Compound; Space group; Functional; Result
ScAu4Si2; Cmmm; DFT (r2SCAN); "shear modulus μ 21.6 GPa; E-modulus 61.3 GPa; negative ratio of transverse to axial strain 0.42; ρ 12 g/cm3; bulk modulus B 123 GPa; A^U 1.6"
O2PtRb5Se; P4/mmm; r²SCAN+rVV10 shifted to the HSE06 gap; "refractive index perpendicular to the c axis at 589 nm 1.86; refractive index n in the crystallographic c direction at λ = 589 nm 2.00"
YbPdF6; R-3; DFT (r2SCAN); electron effective mass 10.00 m_0
CaRhPdGa2; I-4m2; DFT (r2SCAN); "Ga quadrupolar coupling magnitude 7.92 MHz; Ga NQR frequency ν_NQR (highest line) 4.56 MHz"
B2Co5ZnZr2; P4/mbm; DFT (r2SCAN); ΔE_f -0.40 eV/atom
HfS4Sr2; P21/m; r²SCAN+rVV10; "first-neighbor distance r(Hf–S) 2.36 angstrom; first-neighbor distance r(Sr–S) 2.95 angstrom"
Ag2NiS6Ti2; P-31m; DFT (r2SCAN); "V_zz(Ti) -0.29 ×10²¹ V/m²; quadrupole asymmetry parameter for titanium 0.00; Ti quadrupolar coupling magnitude 1.71 MHz; Ti NQR frequency ν_NQR (highest line) 0.366 MHz; V_zz(S) 3.59 ×10²¹ V/m²; quadrupole asymmetry parameter for sulfur 0.75"
CaNi6P4; P-6m2; DFT (r2SCAN); "mean atoms-in-molecules (AIM) charge on Ca 1.32 e; mean atoms-in-molecules (AIM) charge on Ni 0.16 e; mean atoms-in-molecules (AIM) charge on P -0.57 e"
FeGeMn; Pnma; DFT (r2SCAN); "V_zz(Mn) 3.84 ×10²¹ V/m²; quadrupole asymmetry parameter for manganese 0.11; Mn quadrupolar coupling magnitude 30.6 MHz; Mn NQR frequency ν_NQR (highest line) 9.16 MHz; V_zz(Fe) -3.88 ×10²¹ V/m²; quadrupole asymmetry parameter for iron 0.35"
GdPdTl; P-62m; DFT (r2SCAN); "real part ε_1 of the complex permittivity for 633 nm light -0.44; imaginary part of the relative permittivity at 633 nm 19"
Cs2KSb2; C2/c; r²SCAN+rVV10; ΔE_f -0.54 eV/atom
PtRh3Ru3; P63/m; DFT (r2SCAN); "average Bader volume per Ru atom 13.3 Å3; average Bader volume per Rh atom 13.9 Å3; average Bader volume per Pt atom 15.6 Å3"
Ag3CuHf2; P4mm; DFT (r2SCAN); "n(Hf 5d) per atom summed over filled states 3.2; barycentre of the filled part of the Hf 5d band referenced to the Fermi energy -2.64 eV; n(Cu 3d) per atom summed over filled states 9.7; barycentre of the filled part of the Cu 3d band referenced to the Fermi energy -3.64 eV; n(Ag 4d) per atom summed over filled states 9.7; barycentre of the filled part of the Ag 4d band referenced to the Fermi energy -5.92 eV"
SrRhO3; I4/mcm; DFT (r2SCAN); "ε_2^inter(3 eV) 3.8; ε_2^inter(5 eV) 6.3"
FeCoGe4; I4/mcm; DFT (r2SCAN); "elastic constant C11 241 GPa; elastic constant C12 30.2 GPa; elastic constant C13 67.4 GPa; elastic constant C33 247 GPa; elastic constant C44 35.3 GPa; elastic constant C66 74.9 GPa"
BRh4Y2Zn2; I4/mmm; DFT (r2SCAN); "ε_2^inter(3 eV) 12; ε_2^inter(5 eV) 9.5"